Task: estimate the RPBE on r2SCAN geometries result for Cu migration by the vacancy mechanism in CoSi2 (space group Fm-3m) (on Co's site, paired with a vacancy of Co) (remark: the same calculation in r2SCAN missed its lab check; an upper bound).
Answer: Q at fixed vacancy concentration 2.45 eV